Calculated properties

formula  space group  method  energy of formation of a 5 nm nanocrystal based on surface slabs optimised with an ML potential instead of DFT [eV/atom]
Mn3Ga2O8  C2/m, No. 12  r2SCAN, with faces that a learned potential relaxed and DFT didn't  -1.939